First-principles data

Task: estimate the DFT (PBEsol) result for a (10-10) slab of CoAlF6 (cobalt aluminum fluoride) [R-3, rhombohedral] (t_film = 4.3 Å) (remark: doubtful: the cells may differ in a second way, such as a distortion that only some of them made, so their differences needn't come from the stated change).
Answer: conduction band minimum below the vacuum level 8.01 eV

Task: estimate the r2SCAN+SOC result for a (010) slab of InAuAs2 (indium gold arsenide) [C2/m, monoclinic] (t_film = 3.7 Å).
Answer: conduction band minimum below the vacuum level 4.41 eV